{"formula": "Ti3Sn2O10", "sg": "P-421m", "xc": "r²SCAN", "energy of formation [eV/atom]": -2.7}